Simulation summary

When VPd₁₁ (space group Cmmm) is calculated with MEAM (force field) (remark: without LO-TO splitting), the maximum zone-center phonon frequency (no LO-TO splitting) is 251 cm-1. When ZrAuCu (space group P6̄m2) is calculated with PBEsol (remark: without LO-TO splitting), the maximum zone-center phonon frequency (no LO-TO splitting) is 208 cm-1.